compound; theory; remark; thermochemical threshold energy at 0 K [eV]
the gas-phase dissociative electron attachment e⁻ + Rh(MeCp)(C2H4) → Rh(C2H4)⁻ + MeCp; r2SCAN-D4//ωB97X-D3(BJ); not checked against measurements; 2.61
gas-phase dissociative ionization e⁻ + B(CH2tBu)Cl2 → B(CH2tBu)Cl + Cl⁺ + 2 e⁻; PBE0-D3(BJ)//ωB97X-D3(BJ); not checked against measurements; 18.02
gas-phase DI channel e⁻ + CI2 → 2e⁻ + CI⁺ + I; ωB97M-V//ωB97X-D3(BJ); -; 10.54
the gas-phase dissociative electron attachment e⁻ + SiF2ClBr → SiF2Cl⁻ + Br; CCSD(T)//ωB97X-D3(BJ); not checked against measurements; 1.52
gas-phase electron-impact dissociative ionization Ru(CO)4 + e⁻ → CO⁺ + Ru(CO)3 + 2e⁻; r2SCAN-D4//ωB97X-D3(BJ); not checked against measurements; 15.72
gas-phase dissociative electron attachment e⁻ + Se(OH)(OiPr) → Se(OH)⁻ + OiPr; PBE0-D3(BJ)//ωB97X-D3(BJ); not checked against measurements; 0.72
the gas-phase dissociative electron attachment e⁻ + SiF2(SMe) → SiF2⁻ + SMe; r2SCAN-D4//ωB97X-D3(BJ); not checked against measurements; 1.41
gas-phase dissociative ionization e⁻ + AlMe2(NEt2) → AlMe(NEt2)⁺ + CH3 + 2 e⁻; ωB97M-V//ωB97X-D3(BJ); not checked against measurements; 9.26